Formula; Symmetry; System; Method; Remark; Result
diamond cubic Si; -; Cr substitutional, net charge 0, total spin 1, approximate point group Td; HSE06; may be spin-contaminated; "total chromium spin population 3.41 electrons; total silicon spin population -1.41 electrons"
m-HfO2; -; Cr substituting for Hf, charge state -1, total spin 3/2, approximate point group C1; HSE06; -; "total chromium spin population 2.89 electrons; total hafnium spin population 0.02 electrons; total oxygen spin population 0.09 electrons"
bixbyite In2O3; -; Cr substituting for In, S = 3/2 center of charge 0 and roughly S6 symmetry, on the In site coordinated by 6 O at 2.18 Å on average; DD-PBE0 on HSE06 geometries; -; "total chromium spin population 2.91 electrons; total indium spin population 0.04 electrons; total oxygen spin population 0.05 electrons"
quartz (SiO2); #154; Cr substituting for Si, spin-1 center in the 0 charge state, symmetry close to C2; r2SCAN on HSE06 geometries; -; "total chromium spin population 1.78 electrons; total oxygen spin population 0.20 electrons; total silicon spin population 0.02 electrons"
wurtzite ZnO; #186; Cr substituting for Zn, +2 charge state, spin-1, near-C_3v symmetry; HSE06; -; "total chromium spin population 1.89 electrons; total oxygen spin population 0.08 electrons; total zinc spin population 0.03 electrons"
beta-Ga2O3; C2/m; Cr on Ga's site, charge +1, spin 1, on the Ga site with 6 O at a mean 2.00 Å, about Cs symmetry; r2SCAN on HSE06 geometries; -; "total chromium spin population 2.02 electrons; total gallium spin population 0.04 electrons; total oxygen spin population -0.06 electrons"